Simulation summary

Q: What does VASP (PBEsol with hybrid band edges) give for GaSe, doped with 10^16.55 cm⁻³ Zn, grown at 550 °C with anion share 1?
A: The log10 hole carrier concentration (cm-3) is 15.53 and the μ − μ_sat is 0.0565 eV.

Task: estimate the VASP (PBEsol with hybrid band edges) result for P-doped CdTe (10^17.5 cm⁻³) grown at 480 °C with an anion share of 0.3.
Answer: log10 hole carrier concentration (cm-3) 17.07, common logarithm of the solubility per cubic centimeter 16.66 and μ − μ_sat 0.215 eV

Task: estimate the VASP (PBEsol) result for magnesium-doped AlAs containing 40 mol% GaAs, with a dopant concentration of 10^18.43 cm⁻³, grown at 500 °C and anion share 0.3.
Answer: log10 hole carrier concentration (cm-3) 18.27 and μ − μ_sat 0.135 eV

Task: estimate the HSE (33% exact exchange) defect energies in mass action result for GaP, doped with 10^17.5 cm⁻³ C and 10^17.3 cm⁻³ S, grown at 1000 °C with anion share 0.
Answer: log10 hole carrier concentration (cm-3) 17.01

Q: What does VASP (PBEsol) give for BAs with 40% BP, doped with 10^19.7 cm⁻³ Be, grown at 900 °C with anion share 0.5?
A: The log10 hole carrier concentration (cm-3) is 19.70, the acceptor binding energy is 0.0556 eV, the common logarithm of the solubility per cubic centimeter is 19.58 and the μ − μ_sat is 0.0561 eV.

Q: What does VASP (PBEsol with hybrid band edges) give for Ge, doped with 10^20.29 cm⁻³ Ga, grown at 420 °C?
A: The log10 hole carrier concentration (cm-3) is 20.29 and the decimal logarithm of the compensation charge density in cm⁻³ is 12.34.

Q: What does our DFT code (r2SCAN) give for Na-doped SnS (10^18.75 cm⁻³) grown at 520 °C with an anion share of 1?
A: The log10 hole carrier concentration (cm-3) is 20.09, the acceptor binding energy is 0.00141 eV, the decimal logarithm of the compensation charge density in cm⁻³ is 13.34 and the μ − μ_sat is -0.404 eV.

Q: What does VASP (PBEsol with hybrid band edges) give for Na-doped SnSe (10^19.6 cm⁻³) grown at 625 °C with an anion share of 0.3?
A: The log10 hole carrier concentration (cm-3) is 19.59, the decimal logarithm of the compensation charge density in cm⁻³ is 17.72, the common logarithm of the solubility per cubic centimeter is 20.08 and the μ − μ_sat is -0.173 eV.

Q: What does HSE (25% exact exchange, 33% in cubic BN) defect energies in mass action give for synthetic diamond (C) grown at 1700 °C and containing boron impurities at 10^19.6 per cm³?
A: The log10 hole carrier concentration (cm-3) is 18.03, the common logarithm of the solubility per cubic centimeter is 19.82 and the μ − μ_sat is -0.161 eV.

Q: What does VASP (PBEsol with hybrid band edges) give for lithium-doped CuBr containing 35 mol% CuI, with a dopant concentration of 10^17.9 cm⁻³, grown at 230 °C and anion share 1?
A: The log10 hole carrier concentration (cm-3) is 17.86, the acceptor binding energy is 0.207 eV and the decimal logarithm of the compensation charge density in cm⁻³ is 18.08.

Q: What does VASP (PBEsol) give for a crystal of BAs with beryllium doping of 10^18.83 per cm³, thermally annealed at 600 °C following 900 °C growth at anion share 0 under hydrogen at 10^−1 bar?
A: The log10 hole carrier concentration (cm-3) is 18.83 and the μ − μ_sat is -0.442 eV.

Task: estimate the VASP (PBEsol with hybrid band edges) result for tantalum-doped WSe2 containing 40 mol% WS2, with a dopant concentration of 10^20.61 cm⁻³, grown at 1100 °C and anion share 0.6.
Answer: log10 hole carrier concentration (cm-3) 20.61, common logarithm of the solubility per cubic centimeter 20.75 and μ − μ_sat -0.0908 eV